First-principles data

[r2SCAN meta-GGA] AlInN₄Sc₂ (space group R3m), +2.25% biaxial strain in the (0001) plane, other dimensions held: average distance from each atom to its closest neighbor = 2.230 Å, shortest N–neighbor distance in the first coordination shell = 2.156 Å, maximum distance from N to its first-shell neighbors = 2.349 Å
[r2SCAN meta-GGA] SrY2O4 (space group Cmcm), on the lattice of SrSc2O4: average distance from each atom to its closest neighbor = 2.169 Å, Y-site bond length averaged over the 6 nearest neighbours = 2.194 Å
[r2SCAN meta-GGA] Ge₈PbSn₃ (space group P3m1), -2.25% biaxial strain in the (11-20) plane, other dimensions held: average distance from each atom to its closest neighbor = 2.525 Å, shortest Sn–neighbor distance in the first coordination shell = 2.576 Å, maximum distance from Sn to its first-shell neighbors = 2.623 Å
[r2SCAN meta-GGA] chalcostibite CuSbS2 (space group Pnma), +2.4% biaxial strain in the (100) plane, other dimensions held: average distance from each atom to its closest neighbor = 2.334 Å, shortest S–neighbor distance in the first coordination shell = 2.295 Å, maximum distance from S to its first-shell neighbors = 2.424 Å
[r2SCAN meta-GGA] Al₅As₂In₃P₆ (space group R3m), on the lattice of In3Al5P6Sb2: average distance from each atom to its closest neighbor = 2.482 Å, As-site bond length averaged over the 4 nearest neighbours = 2.541 Å
[r2SCAN meta-GGA] FeGa₂Si (space group P6₃/mmc), -3.6% biaxial strain in the (0001) plane, other dimensions held: average distance from each atom to its closest neighbor = 2.374 Å, shortest Fe–neighbor distance in the first coordination shell = 2.212 Å, maximum distance from Fe to its first-shell neighbors = 2.589 Å
[r2SCAN meta-GGA] Al₂As₂Bi₃In₃ (space group Imm2), on the lattice of In3Al2As2Sb3: average distance from each atom to its closest neighbor = 2.646 Å, Bi-site bond length averaged over the 4 nearest neighbours = 2.756 Å
[r2SCAN meta-GGA] AgScZr2 (space group Pmm2), on the lattice of MgScZr2: average distance from each atom to its closest neighbor = 3.115 Å, Ag-site bond length averaged over the 12 nearest neighbours = 3.220 Å
[r2SCAN meta-GGA] rhombohedral lanthanum ferrite, +2.4% biaxial strain in the (0001) plane, other dimensions held: average distance from each atom to its closest neighbor = 2.126 Å, shortest Fe–neighbor distance in the first coordination shell = 2.052 Å, maximum distance from Fe to its first-shell neighbors = 2.052 Å
[r2SCAN meta-GGA] Nb₃Rh (space group Pm-3n), +1% uniaxial strain along [110], other dimensions held: average distance from each atom to its closest neighbor = 2.656 Å, shortest Nb–neighbor distance in the first coordination shell = 2.574 Å, maximum distance from Nb to its first-shell neighbors = 3.175 Å
[r2SCAN+D3(BJ)] AuCl₆Zr (space group P-1), -3% biaxial strain in the (010) plane, other dimensions held: average distance from each atom to its closest neighbor = 2.406 Å, shortest Au–neighbor distance in the first coordination shell = 2.409 Å, maximum distance from Au to its first-shell neighbors = 2.420 Å
[DFT (PBEsol)] VFeSb (space group F-43m), +1.5% uniaxial strain along [001], other dimensions held: average distance from each atom to its closest neighbor = 2.490 Å, shortest V–neighbor distance in the first coordination shell = 2.490 Å, maximum distance from V to its first-shell neighbors = 2.490 Å
[r2SCAN+D3(BJ)] BiGeTe₃ (space group R-3), +4.5% uniaxial strain along [1-100], other dimensions held: average distance from each atom to its closest neighbor = 2.680 Å, shortest Te–neighbor distance in the first coordination shell = 2.600 Å, maximum distance from Te to its first-shell neighbors = 2.609 Å
[r2SCAN meta-GGA] Mg₃S₄Zn (space group I-42m), on the lattice of Mg3ZnSe4: average distance from each atom to its closest neighbor = 2.507 Å, S-site bond length averaged over the 4 nearest neighbours = 2.546 Å
[r2SCAN meta-GGA] AuCuGa2O4 (space group P-6m2), on the lattice of AgCuGa2O4: average distance from each atom to its closest neighbor = 1.951 Å, Au-site bond length averaged over the 2 nearest neighbours = 2.101 Å
[r2SCAN meta-GGA] GaInN₂ (space group Pmn2₁), on the lattice of ScInN2: average distance from each atom to its closest neighbor = 2.062 Å, Ga-site bond length averaged over the 4 nearest neighbours = 2.059 Å
[r2SCAN meta-GGA] F₆KNaSn (space group P312), on the lattice of KNaTiF6: average distance from each atom to its closest neighbor = 2.073 Å, Sn-site bond length averaged over the 6 nearest neighbours = 1.972 Å
[r2SCAN meta-GGA] C₂SSeV₄ (space group P-6m2), on the lattice of Ti4C2SSe: average distance from each atom to its closest neighbor = 2.239 Å, V-site bond length averaged over the 3 nearest neighbours = 2.105 Å
[r2SCAN meta-GGA] Pb₃Si₅ (space group I-42m), on the lattice of Sn3Si5: average distance from each atom to its closest neighbor = 2.439 Å, Pb-site bond length averaged over the 4 nearest neighbours = 2.616 Å
[r2SCAN meta-GGA] La2Rh2AlSi (space group P4mm), on the lattice of La2Co2AlSi: average distance from each atom to its closest neighbor = 2.630 Å, Rh-site bond length averaged over the 4 nearest neighbours = 2.417 Å
[r2SCAN meta-GGA] Ga2Al3PBi4 (space group R3m), on the lattice of Ga2Al3PSb4: average distance from each atom to its closest neighbor = 2.566 Å, Bi-site bond length averaged over the 4 nearest neighbours = 2.646 Å
[r2SCAN meta-GGA] RuAl (space group P4mm), on the lattice of AgAl (remark: doubtful: a control may not isolate what it is meant to, or may not be quite as described): average distance from each atom to its closest neighbor = 2.522 Å, Ru-site bond length averaged over the 12 nearest neighbours = 2.668 Å
[DFT (PBEsol)] Ag₂Se₃Si (space group P2₁/c), on the lattice of Ag2SiS3: average distance from each atom to its closest neighbor = 2.350 Å, d_avg (Se site to first-shell neighbours) = 2.271 Å
[r2SCAN meta-GGA] As₆Ge₃MgZn₂ (space group C2), on the lattice of Zn2CdGe3As6: average distance from each atom to its closest neighbor = 2.458 Å, Mg-site bond length averaged over the 4 nearest neighbours = 2.552 Å
[r2SCAN meta-GGA] PtCoSi (space group F-43m), on the lattice of PtPdSi: average distance from each atom to its closest neighbor = 2.463 Å, Co-site bond length averaged over the 4 nearest neighbours = 2.463 Å
[r2SCAN meta-GGA] Sc2Cu2C (space group R-3m), on the lattice of Sc2Ag2C: average distance from each atom to its closest neighbor = 2.394 Å, Cu-site bond length averaged over the 13 nearest neighbours = 3.120 Å
[DFT (PBEsol)] GaRe₅ (space group Cmmm), on the lattice of Mn5Ga: average distance from each atom to its closest neighbor = 2.427 Å, d_avg (Re site to first-shell neighbours) = 2.576 Å
[r2SCAN meta-GGA] MgZrNi2 (space group Fm-3m), +2.25% shear strain between [001] and [110]: average distance from each atom to its closest neighbor = 2.658 Å, shortest Ni–neighbor distance in the first coordination shell = 2.657 Å, maximum distance from Ni to its first-shell neighbors = 2.720 Å
[r2SCAN meta-GGA] AlCuIrZn (space group I-4m2), on the lattice of IrCuZnGa: average distance from each atom to its closest neighbor = 2.640 Å, Al-site bond length averaged over the 12 nearest neighbours = 2.659 Å
[r2SCAN meta-GGA] CdGaSc (space group P-6m2), on the lattice of ScAgGa: average distance from each atom to its closest neighbor = 2.735 Å, Cd-site bond length averaged over the 3 nearest neighbours = 2.586 Å
[r2SCAN meta-GGA] Pt2NiAl3 (space group R3m), +1% biaxial strain in the (11-20) plane, other dimensions held: average distance from each atom to its closest neighbor = 2.516 Å, shortest Pt–neighbor distance in the first coordination shell = 2.493 Å, maximum distance from Pt to its first-shell neighbors = 2.623 Å
[r2SCAN meta-GGA] CdClI₃Rb₂ (space group Immm), on the lattice of Rb2MgI3Cl: average distance from each atom to its closest neighbor = 3.040 Å, Cd-site bond length averaged over the 2 nearest neighbours = 2.497 Å